r2SCAN+rVV10 predicts that one Ne atom in SiO<sub>2</sub> in the amorphous state (at one cell's bottleneck, in a ring of 9 Si and 9 O atoms, centred 2.22 Å from the nearest atom of the undisturbed glass, closest contact Ne to O 2.41 Å, at the transition state) (remark: a learned potential made the glass) has a neon partial charge from Bader analysis of -0.03 e, a maximum atomic displacement of the glass of 0.20 Å and a strain energy E<sub>strain</sub> of the host glass of 0.10 eV. r2SCAN+rVV10 predicts that one Ne atom in amorphous HfO2 (at one cell's bottleneck, centred 1.31 Å from the nearest atom of the undisturbed glass, closest contact Ne to O 2.22 Å, at the transition state) (remark: a learned potential made the glass; bonds of the glass change; the gas only turns or shifts at the saddle; a lower path may be missing) has a neon partial charge from Bader analysis of -0.05 e, a maximum atomic displacement of the glass of 1.50 Å and a strain energy E<sub>strain</sub> of the host glass of 2.04 eV. r2SCAN+rVV10 predicts that one Ne atom in amorphous Al2O3 (at one cell's lowest site, centred 2.49 Å from the nearest atom of the undisturbed glass, closest contact Ne to Al 2.62 Å, at rest) (remark: a learned potential made the glass) has a neon partial charge from Bader analysis of -0.05 e, a maximum atomic displacement of the glass of 0.14 Å and a strain energy E<sub>strain</sub> of the host glass of 0.03 eV. r2SCAN+rVV10 predicts that one Ne atom in amorphous SiO<sub>2</sub> network averaging 1/6 OH group per Si atom (model stoichiometry Si<sub>36</sub>O<sub>75</sub>H<sub>6</sub>) (at one cell's lowest site, centred 3.01 Å from the nearest atom of the undisturbed glass, closest contact Ne to H 3.01 Å, at rest) (remark: the glass is a bond-switching model) has a neon partial charge from Bader analysis of -0.01 e, a maximum atomic displacement of the glass of 0.01 Å and a strain energy E<sub>strain</sub> of the host glass of 0.00 eV.